Crystal & Functional & Remark & Result \\
\hline
a 5-atom W cluster on bare Si(100), with buckled dimers (p(2×2)) & r2SCAN+rVV10 & this method missed its lab check; reactions weren't searched for, so a lower one may exist & energy of a form that breaks surface bonds, relative to the lowest intact form -1.40 eV \\
(104)/[010] STGB in C11b WSi2 & LAK + Landauer transport & the same calculation in r2SCAN missed its lab check on pure metals' clean boundaries; sensitive to the cell, as the crystal has few channels & specific resistance 10.8 fΩ m²; mean electron reflection probability 61.4 %; Landauer conductance per area 0.05674 ×10¹⁵ S/m² \\
gas-phase dissociation [(AlBr3)2]⁺ → AlBr3⁺ + AlBr3 & ωB97M-V//ωB97X-D3(BJ) & not checked against measurements & dissociation energy at 0 K 2.03 eV \\
CH3C(C)C(C)CH3 adsorbed on Ru(10-11) & r2SCAN+rVV10//rev-vdW-DF2 & the same calculation in rev-vdW-DF2 missed its lab check & formation energy (against CH4(g) and H2(g)) 4.06 eV \\